DFT results

With r²SCAN+D4, averaged at 300 K, we obtain for LiSi2As3 (No. 9) a mean hole effective mass mh* of 0.40 m0.
Calculations on delta-Ti3Hg (Pm-3m) with r²SCAN+rVV10 yield a net magnetic moment μ of 1.03 Bohr magnetons per atom.
With r²SCAN+rVV10, we obtain for Ca4PdAs2 (No. 65) a ρ of 3.26 g/cm^3, an energy relative to the most stable decomposition products of 284 meV per atom, an atomisation energy per atom of 3.66 eV/atom and a total DOS at the Fermi energy of 0.11 per eV per atom.
With r²SCAN+rVV10, we obtain for Ti6PdAl (No. 200) (remark: the magnetic order is undecided) a highest magnetic moment on any atom of 0.41 μB, a magnetisation μ0M of 0.21 T, a magnitude of the spin polarisation P at the Fermi energy of 40 % and a lowest energy among non-FM spin configurations, referenced to FM of 1 meV per magnetic atom.
With r²SCAN+rVV10, we obtain for MoO3·2H2O (No. 4) an atomic volume of 9.3 Å³/atom.
With a learned potential, Reuss's bound at 300 K, on a structure that the potential relaxed and DFT didn't, we obtain for La4Te3 (No. 220) a KR (300 K, MLIP) of 65.9 GPa.
With Boltzmann equation in PET-OMat, on a structure that the potential relaxed and DFT didn't, we obtain for Pr3HoO4Te2 (No. 99) (temperature: 300) a fractional contribution of the wave-like channel to κph at room temperature from the BTE using a machine-learning potential (MLP) of 3 %, a four-phonon scattering fraction for heat-carrying phonons at room temperature (BTE, MLIP) of 9 % and a phonon mean-free-path at a normalised accumulated thermal conductivity of 0.5 at room temperature (Peierls–Boltzmann equation, ML interatomic potential) of 14.4 nm.
With hybrid DFT (HSE06), we obtain for MoTeSO8 (No. 156) a theoretical Eg of 2.76 eV.
With r²SCAN+rVV10 with independent particles and HSE06's gap, we obtain for Li2Ge3ON4 (No. 29) an IPA optical dielectric constant of 4.16, a Vd of 35.3, a polarization anisotropy of the absorption onset of 0.50 eV and an absorption coefficient at 589 nm of 0.00 per μm.
Calculations on Li3AuO (No. 221) with hybrid DFT (HSE06) yield a theoretical Eg (direct) of 1.09 eV.
With DFT (r2SCAN), we obtain for ThAg2As2 (No. 164) a net magnetic moment μ of 0.00 Bohr magnetons per atom.
Calculations on SrCoP (No. 194) (NSP calculation) with DFT (r2SCAN) yield an E_f of -0.66 eV/atom.
With hybrid DFT (HSE06), we obtain for InBF4 (F-43m) a theoretical Eg (direct) of 5.80 eV, a ρ of 3.10 g/cm^3 and an energy relative to the most stable decomposition products of 24 meV per atom.
With DFT (r2SCAN), we obtain for Cs2CuAuS4 (No. 38) an atomic volume of 36.9 Å³/atom.
With DFT (r2SCAN), we obtain for Ca4SnTe5 (I4/m) an atomic volume of 32.7 Å³/atom.
Calculations on lithium monoarsenide (LiAs) (No. 14) (temperature: 300, grain: 50) with Boltzmann equation in r²SCAN yield an average phonon broadening relative to mode frequency at room temperature from the BTE with the r2SCAN functional of 9.5 %.
Calculations on sodium azide (NaN3) (No. 140) with hybrid DFT (HSE06) yield a theoretical Eg (direct) of 4.96 eV.
With HSE06, on the structure from r²SCAN, of the electrons alone, at long wavelengths, we obtain for LiZnNb3O9 (No. 158) a HSE06 refractive index of 2.202 and an optical birefringence from the HSE06 hybrid functional of 0.067.
Calculations on Rb2TlSbBr6 (No. 225) with a calculation of effective masses (r²SCAN on HSE06's structure, without spin-orbit coupling) yield a smallest principal effective mass of holes of 0.159 m0, an effective hole mass mh* along the direction of largest mass of 0.159 m0, an energy separation between the highest and second-highest valence bands at the VBM k-point of 2.11 eV and an average effective mass of the heavier carrier of 0.31 m0.
Calculations on Sr2PbMoO6 (No. 146) with DFT (r2SCAN) yield a net magnetic moment μ of 0.00 Bohr magnetons per atom.
With r²SCAN+rVV10, we obtain for CsIn3Al2Te8 (No. 12) (temperature: 300) a r2SCAN Boltzmann-transport lattice thermal conductivity κl along the best-conducting direction at room temperature of 1.27 W/mK, a r2SCAN-BTE orientationally averaged lattice thermal conductivity at room temperature in the isotopically pure limit of 0.66 W/mK, a mean fractional phonon linewidth ⟨Γ/ω⟩ at room temperature from vdW-corrected r²SCAN of 4.8 %, a coherence fraction κC/(κP + κC) at room temperature in vdW-corrected r2SCAN of 20 %, a Γ_4ph/Γ_total of heat-carrying phonons at room temperature (r2SCAN, BTE) of 16 % and a Λ50 at room temperature (phonon BTE, r2SCAN) of 4.0 nm.
Calculations on YCI (C2/m) with r²SCAN+rVV10 yield an optical transmission window width above the lowest-energy plasmon of 0.35 eV, a width of the spectral range with hyperbolic behavior of 1.83 eV, a chroma in the L*a*b* color space of 17, a L* of 55, a color coordinate a* of 16 and a CIE b* of 4.
Calculations on Pa3Pt2Cd4 (P-62m) with DFT (r2SCAN) (remark: the magnetic order is undecided) yield a highest magnetic moment on any atom of 0.88 μB, a magnetisation μ0M of 0.00 T, a magnitude of the spin polarisation P at the Fermi energy of 0.0 % and a lowest energy among non-FM spin configurations, referenced to FM of -2.1 meV per magnetic atom.
With DFT-PBEsol, we obtain for SmBiV2O8 (No. 119) an E_f of -2.54 eV/atom.
With DFT-PBE, we obtain for SrPd (No. 221) a net magnetic moment μ of 0.00 Bohr magnetons per atom.
With DFT (r2SCAN), we obtain for NbW (P4/nmm) an electrical resistivity of a square nanowire 8 nm wide at room temperature (r2SCAN) of 15.1 micro-ohm cm.
Calculations on Tc5SiB2 (No. 140) (wavelength: 633, thickness: 10) with DFT-PBEsol yield a CIE b* of 3, a chroma in the L*a*b* color space of 3, a fraction of incident solar radiation absorbed by a flat surface of 34 %, a visible light transmittance of a film 10 nm thick of 18 %, a width of the spectral range with hyperbolic behavior of 0.00 eV and an absolute reflectance anisotropy between polarizations at 633 nm of 10 points.
With DFT-PBEsol, we obtain for Li6HgBi (No. 166) (wavelength: 555, thickness: 10) a CIE b* of -7, a chroma in the L*a*b* color space of 15, a fraction of incident solar radiation absorbed by a flat surface of 45 %, a visible light transmittance of a film 10 nm thick of 37 %, a width of the spectral range with hyperbolic behavior of 0.00 eV and an absolute reflectance anisotropy between polarizations at 555 nm of 10 points.
With DFT (r2SCAN), we obtain for SnTa2O6 (C2/c) an ε(0) of 59.3.
Calculations on bismuth arsenide (BiAs) (No. 160) with mBJ yield a theoretical difference between the lowest direct gap and the fundamental band gap in mBJ of 0.24 eV.
With DFT (r2SCAN), we obtain for W3O6(BO3)2 (No. 157) an E_f of -2.34 eV/atom.
Calculations on KNaSO4 (P3m1) with hybrid DFT (HSE06) yield a theoretical Eg of 7.12 eV.